Task: estimate the r2SCAN+rVV10 result for IrCu2 (P-62m).
Answer: electronic density of states near the Fermi level (within about 0.2 eV) 0.567 states/eV per atom

Q: What does HSE06 give for trigonal CsCdTlCl6 (P312)?
A: The calculated E_g is 3.46 eV.

Task: estimate the PBEsol result for tetragonal LaScGa2 (P4/mmm) (+1% uniaxial strain along [001]).
Answer: average volume per atom 21.7 Å³ per atom

Task: estimate the PBE0 result for InGaAl2N4 (R3m) (-1.2% biaxial strain in the (0001) plane).
Answer: calculated smallest valence-to-conduction band gap at the same k-point 2.852 eV

Task: estimate the vdW-DF3-opt1 result for Hf4W (I4/m).
Answer: electronic density of states near the Fermi level (within about 0.2 eV) 1.230 states/eV per atom

Q: What does PBEsol give for tetragonal Sr2OPo (P4/nmm) (+1.5% shear strain between [001] and [110]) (remark: without LO-TO splitting)?
A: The highest optical phonon frequency at Γ is 382 cm⁻¹.

Q: What does r2SCAN+D3(BJ) give for rhombohedral CaMg2WO6 (R3)?
A: The maximum zone-centre vibrational frequency of the computational cell is 802.6 cm⁻¹.

Q: What does PET-OMAD-S (machine-learned potential) give for tetragonal LiAlS2 (lithium aluminum disulfide) (I-42d)?
A: The isotropic shear modulus μ (Hill approximation) is 21.44 GPa, the Young's modulus E in the Hill approximation is 55.64 GPa, the elastic stiffness c11 is 65.95 GPa, the elastic stiffness c12 is 29.20 GPa, the elastic stiffness c13 is 39.90 GPa and the elastic stiffness c33 is 64.14 GPa.

Task: estimate the PBEsol result for trigonal CrTiSi3C5 (P3m1).
Answer: lowest q = 0 optical phonon frequency ν_opt (minus sign if imaginary) 80.61 cm⁻¹

Q: What does PBEsol give for rhombohedral BaCaPdCd (R3m)?
A: The electronic density of states near the Fermi level (within about 0.2 eV) is 0.670 states/eV per atom, the mean Fermi speed is 3.789 10⁵ m/s, the isotropic shear modulus μ (Hill approximation) is 5.90 GPa, the Young's modulus E in the Hill approximation is 16.50 GPa, the elastic stiffness c11 is 45.10 GPa and the elastic stiffness c12 is 40.29 GPa.

Q: What does BLYP give for tetragonal CaPtLi2 (P4/mmm) (on the lattice of CaPtAu2) (remark: doubtful)?
A: The mean Fermi speed is 5.118 10⁵ m/s.

Q: What does PBEsol give for tetragonal Ga2BP3 (I-4m2)?
A: The lowest q = 0 optical phonon frequency ν_opt (minus sign if imaginary) is 94.37 cm⁻¹.

In experiments on MgY (Pm-3m), the C44 is 39 GPa.
Task: estimate the PBEsol result for CsCl-type MgY.
Answer: elastic stiffness c44 40.06 GPa and VRH Poisson's ratio 0.292

Q: What does HSE06 give for orthorhombic YNiSi2 (Amm2)?
A: The lowest q = 0 optical phonon frequency ν_opt (minus sign if imaginary) is -28.92 cm⁻¹.

Task: estimate the HSE06 result for trigonal Ag2CuAl9 (P-3m1) (remark: without LO-TO splitting).
Answer: highest optical phonon frequency at Γ 317 cm⁻¹

Q: What does HSE06+D3(BJ) give for Sn3S5Se (Cm)?
A: The calculated smallest valence-to-conduction band gap at the same k-point is 2.038 eV, the isotropic shear modulus μ (Hill approximation) is 26.72 GPa, the Young's modulus E in the Hill approximation is 66.15 GPa and the VRH Poisson's ratio is 0.238.